Calculated properties

CsAlH2 (Cmcm), (100) surface, 8.9 Å film
functional: N12-SX
ionization energy: 2.43 eV

orthorhombic LaAsS(010) (Pnma), 7.9 Å slab
functional: HSEsol
ionization energy: 4.68 eV

orthorhombic PtOF<sub>2</sub> (Pca2<sub>1</sub>), ultrathin sheet, 2-layer-thick film
functional: r2SCAN+D3(BJ)
ionization energy: 9.30 eV

monoclinic MgMnBi<sub>2</sub>S<sub>4</sub>Br<sub>2</sub>(110) (C2/m), 11.1 Å slab
functional: PBEsol+U
remark: not the ground state
ionization energy: 5.73 eV

orthorhombic RbInPo(001) (Cmcm), 5.5 Å slab
functional: TM
ionization energy: 3.41 eV

monoclinic KLiZnTe<sub>2</sub>(100) (C2/m), 18.0 Å slab
functional: r²SCAN
ionization energy: 4.37 eV

Ge<sub>2</sub>O<sub>3</sub>, neutral Ge vacancy (3-fold site) in a sheet, supercell of 30 atoms
functional: DFT-LDA
ionization energy: 6.45 eV

CsCdInP2 (C2/m), (100) surface, 20.5 Å film
functional: TASK
ionization energy: 3.49 eV